DFT results

- the third transition state in the aqueous cleavage of the Si-N bond of SiF3-N(SiH3)2 (a cluster model of silicon nitride) by HF with acetic acid, 3 further explicit waters, etchant at 1 mol/L, its parts already together, associative path; at this point: Si-O forms: ωB97M-V/SMD//B3LYP-D4 Wiberg bond index (WBI) for the Si-N bond to the departing group 0.46, IAO-derived charge of the silicon center 2.04 e, IAO atomic charge on the departing N atom -1.11 e, Wiberg bond index (WBI) for the incipient Si–O bond 0.04
- third transition state in the aqueous cleavage of the Si-N bond of SiH2(NH2)-NHSiH3 (a cluster model of hydrogen-rich nitride or polysilazane) by acid hydrolysis with H3O⁺, 3 further explicit waters, etchant at 1 mol/L, associative path; at this point: H transfer: ωB97M-V/SMD//B3LYP-D4 Wiberg bond index (WBI) for the Si-N bond to the departing group 0.66, IAO-derived charge of the silicon center 1.26 e, IAO atomic charge on the departing N atom -1.07 e
- the fourth transition state in the aqueous cleavage of the Si-N bond of Si(OH)2F-NHSiH3 (a cluster model of silicon nitride) by water (helped by H3PO4), 3 further explicit waters, etchant at 1 mol/L, associative path; at this point: Si-N breaks: ωB97M-V/SMD//B3LYP-D4 Wiberg bond index (WBI) for the Si-N bond to the departing group 0.07, IAO-derived charge of the silicon center 1.98 e, IAO atomic charge on the departing N atom -1.02 e
- the first transition state in the aqueous cleavage of the Si-N bond of Si(OSiH3)2(OH)-NHSiH3 (a cluster model of silicon oxynitride) by OH⁻, 3 further explicit waters, etchant at 1 mol/L, associative path; at this point: Si-O forms and H transfer: ωB97M-V/SMD//B3LYP-D4 Wiberg bond index (WBI) for the Si-N bond to the departing group 0.77, IAO-derived charge of the silicon center 1.85 e, IAO atomic charge on the departing N atom -1.19 e, Wiberg bond index (WBI) for the incipient Si–O bond 0.15
- transition state 3 for aqueous-phase rupture of the Si–N bond by H₂PO₄⁻ in a Si(NH₂)₂(OH)-NHSiH₃ cluster representing silicon nitride, 3 further explicit waters, etchant at 1 mol/L, associative path; at this point: Si-N breaks: ωB97M-V/SMD//B3LYP-D4 (remark: the vibrations don't confirm a saddle) Wiberg bond index (WBI) for the Si-N bond to the departing group 0.08, IAO-derived charge of the silicon center 1.85 e, IAO atomic charge on the departing N atom -1.02 e
- the first transition state in the aqueous cleavage of the Si-N bond of Si(NHSiH3)3-NH2 (a cluster model of silicon nitride) by HF with HCl, 3 further explicit waters, etchant at 1 mol/L, its parts already together, associative path; at this point: Si-F forms and H transfer: ωB97M-V/SMD//B3LYP-D4 Wiberg bond index (WBI) for the Si-N bond to the departing group 0.53, IAO-derived charge of the silicon center 1.75 e, IAO atomic charge on the departing N atom -0.78 e, Wiberg bond index (WBI) for the incipient Si–F bond 0.11
- second intermediate in the aqueous cleavage of the Si-N bond of Si(OH)2-NH in the ring Si(OH)2NH(SiH2NH) (a cluster model of silicon nitride) by water (helped by H3PO4), 3 further explicit waters, etchant at 1 mol/L, associative path; at this point: adduct: ωB97M-V/SMD//B3LYP-D4 Wiberg bond index (WBI) for the Si-N bond to the departing group 0.39, IAO-derived charge of the silicon center 1.82 e, IAO atomic charge on the departing N atom -0.96 e
- third transition state in the aqueous cleavage of the Si-N bond of Si(NH2)3-N(SiH3)2 (a cluster model of silicon nitride) by HF with acetic acid, 3 further explicit waters, etchant at 1 mol/L, its parts already together, associative path; at this point: Si-O forms: ωB97M-V/SMD//B3LYP-D4 Wiberg bond index (WBI) for the Si-N bond to the departing group 0.68, IAO-derived charge of the silicon center 1.76 e, IAO atomic charge on the departing N atom -1.33 e, Wiberg bond index (WBI) for the incipient Si–O bond 0.12
- first intermediate in the aqueous cleavage of the Si-N bond of Si(NH2)2F-NHSiH3 (a cluster model of silicon nitride) by water (helped by acetic acid), 3 further explicit waters, etchant at 1 mol/L, associative path; at this point: adduct: ωB97M-V/SMD//B3LYP-D4 Wiberg bond index (WBI) for the Si-N bond to the departing group 0.78, IAO-derived charge of the silicon center 1.81 e, IAO atomic charge on the departing N atom -1.18 e, Wiberg index of the Si–O bond just formed 0.42
- fourth transition state in the aqueous cleavage of the Si-N bond of Si(NH2)3-N(SiH3)2 (a cluster model of silicon nitride) by water (helped by NH4⁺), 3 further explicit waters, etchant at 1 mol/L, associative path; at this point: 2 H transfers: ωB97M-V/SMD//B3LYP-D4 Wiberg bond index (WBI) for the Si-N bond to the departing group 0.62, IAO-derived charge of the silicon center 1.70 e, IAO atomic charge on the departing N atom -1.32 e
- Si(NHSiH₃)₂(OH)–NHSiH₃ in aqueous solution, reactant, before attack at the bond written as a dash: ωB97M-V/SMD//B3LYP-D4 Wiberg bond index (WBI) for the Si-N bond to the departing group 0.75, IAO-derived charge of the silicon center 1.81 e, IAO atomic charge on the departing N atom -1.20 e, ε_HOMO -9.811 eV, LUMO energy (may be a diffuse state) 0.802 eV
- second transition state of water attack on the SiCN model cluster Si(NH₂)₃-N(CH₃)SiH₃ in aqueous solution (Si–N cleavage pathway), 3 further explicit waters, in pure water, associative path; at this point: H transfer: ωB97M-V/SMD//B3LYP-D4 Wiberg bond index (WBI) for the Si-N bond to the departing group 0.50, IAO-derived charge of the silicon center 1.71 e, IAO atomic charge on the departing N atom -0.87 e
- eighth intermediate in the aqueous cleavage of the Si-N bond of Si(NH2)3-NHSi(CH3)3 (a cluster model of SiCN) by H3PO4, 3 further explicit waters, etchant at 1 mol/L, associative path; at this point: adduct: ωB97M-V/SMD//B3LYP-D4 Wiberg bond index (WBI) for the Si-N bond to the departing group 0.45, IAO-derived charge of the silicon center 1.72 e, IAO atomic charge on the departing N atom -0.91 e
- second intermediate in the aqueous cleavage of the Si-N bond of Si(NH2)2(OH)-NHSiH3 (a cluster model of silicon nitride) by OH⁻ with N(CH3)4⁺, 3 further explicit waters, etchant at 1 mol/L, its parts already together, associative path; at this point: adduct: ωB97M-V/SMD//B3LYP-D4 Wiberg bond index (WBI) for the Si-N bond to the departing group 0.36, IAO-derived charge of the silicon center 1.75 e, IAO atomic charge on the departing N atom -0.96 e
- third transition state for Si–N bond breaking in aqueous silicon nitride etching by H2O with the aid of H₃PO₄ (cluster model Si(NH₂)₃-NHSi(OH)₃), 3 further explicit waters, etchant at 1 mol/L, associative path; at this point: 2 H transfers: ωB97M-V/SMD//B3LYP-D4 Wiberg bond index (WBI) for the Si-N bond to the departing group 0.83, IAO-derived charge of the silicon center 1.76 e, IAO atomic charge on the departing N atom -1.20 e
- the seventh transition state in the aqueous cleavage of the Si-N bond of Si(NH2)2(OH)-NHSiH3 (a cluster model of silicon nitride) by acetic acid, 3 further explicit waters, etchant at 1 mol/L, associative path; at this point: Si-N breaks: ωB97M-V/SMD//B3LYP-D4 Wiberg bond index (WBI) for the Si-N bond to the departing group 0.18, IAO-derived charge of the silicon center 1.78 e, IAO atomic charge on the departing N atom -0.97 e